First-principles data

DFT (r2SCAN) gives Fe2 H7 La1 in P6/mmm, no. 191 (spin polarisation off) a ΔE_f of -0.01 eV per atom.
r2SCAN+rVV10 gives H3 Mn2 O6 Os1 in P6₃cm, no. 185 a ΔE_f of -1.39 eV per atom.
r2SCAN+U gives Ag3 F14 V2 in P1̄, no. 2 a ΔE_f of -2.25 eV per atom.
DFT (r2SCAN) gives Er2Si2O7 in C2/m a ΔE_f of -3.54 eV per atom.
r2SCAN+rVV10 predicts that Ge1 Na2 Se3 in Cc, no. 9 has a ΔE_f of -0.83 eV per atom.
DFT (r2SCAN) gives Ba2 O6 Sr1 W1 in R3̄, no. 148 a ΔE_f of -2.99 eV per atom.
DFT (r2SCAN) predicts that CaCo2Ni3 in P6/mmm has a ΔE_f of 0.04 eV per atom.
DFT (r2SCAN) predicts that Cs2 Hf1 S3 in C2/m, no. 12 (spin polarisation off) has a ΔE_f of -1.61 eV per atom.
DFT (r2SCAN) predicts that Li1 Ru1 Sb1 Ti1 in F4̄3m, no. 216 has a ΔE_f of -0.63 eV per atom.
DFT (r2SCAN) predicts that Co1 Lu1 Mn1 Si2 in I4̄m2, no. 119 has a ΔE_f of -0.65 eV per atom.
r2SCAN+U+rVV10 gives Cl6 I3 Mo1 in R3̄, no. 148 a ΔE_f of -0.60 eV per atom.
DFT (r2SCAN) predicts that Gd5 Mo2 O12 in C2/m, no. 12 has a ΔE_f of -3.27 eV per atom.
hybrid DFT (HSE06) predicts that Er2 O4 Sr1 in Pnma, no. 62 has a ΔE_f of -3.50 eV per atom.
r2SCAN+U gives Li1 Ni1 O8 Sc1 V2 in Cm, no. 8 a ΔE_f of -2.54 eV per atom.
r2SCAN+rVV10 predicts that I6 Pb1 Th1 in P3̄1c, no. 163 has a ΔE_f of -1.11 eV per atom.
r2SCAN+rVV10 gives tetragonal CsAuBr₃ perovskite a ΔE_f of -1.03 eV per atom.